First-principles data

| crystal | system | method | remark | result |
|---|---|---|---|---|
| zinc-blende CdS | P_i | DD-RSH-CAM | - | shortest P–S bond length, q = +3 2.09 Å; shortest P–S bond length, q = +2 2.05 Å; shortest P–S bond length, q = +1 2.17 Å; shortest P–S bond length, q = 0 2.05 Å |
| CdI2-type HfS2 | P_i | HSE | the guest may have taken a host atom's site | shortest P–S bond length, q = +3 2.13 Å |